Computed values

Compound & Space group & System & Theory & Result \\
\hline
Hg3S2Se & Cmc21 & - & r2SCAN+D4 & calculated band gap 0.0 eV \\
BaGa4 & I4/mmm & Ca substituting for Ba, 1 in 5 & DFT-PBEsol & ΔE$_{sub}$ 0.5 eV \\
tetragonal RuSiY & P4/nmm, no. 129 & neutral interstitial ruthenium, 24-atom simulation cell & r2SCAN+rVV10 & density of states N(E) averaged over approximately E$_{F}$ ± 0.4 eV 0.575 states/eV per atom \\
tetragonal GeHg$_{2}$P$_{4}$Pb & I-4, no. 82 & - & MACE-MPA-0 (machine-learned potential) & average volume per atom 25 Å^3/atom \\